We ran MN15-L on hexagonal potassium hydride [P63/mmc] and found that its calculated lowest direct bandgap is 3.125 eV.
We ran evGW0@r²SCAN on tetragonal Na2PSe4Tl [I-42m] and found that its calculated lowest direct bandgap is 3.499 eV.